Computed values

| Compound | Space group | System | Functional | Result |
|---|---|---|---|---|
| LuAu3Te3 | R-3c | - | r2SCAN+rVV10 | magnetic moment 0.00 μB per atom |
| Lu5YCr2O12 | P1 | element: Cr | PET-OMat, harmonic (on a structure that the potential relaxed and DFT didn't) | lowest optical phonon at Γ (negative if imaginary) by a learned potential 94 cm⁻¹; highest phonon at Γ without the LO shift by a learned potential 629 cm⁻¹; lowest phonon among the waves that double the cell (negative if imaginary) by a learned potential 63 cm⁻¹; most imaginary phonon (negative, or 0 if there is none) by a learned potential 0 cm⁻¹; top of the phonon spectrum by a learned potential 648 cm⁻¹; mean phonon frequency by a learned potential 329 cm⁻¹ |